{"compound": "Pd", "space_group": "Fm-3m", "method": "BLYP", "magnetic moment per atom [μB per atom]": 0.33}